HSE06+BSE run on K6OSe2 (P-3m1, No. 164) finished: median energy of the optical transitions = 5.113 eV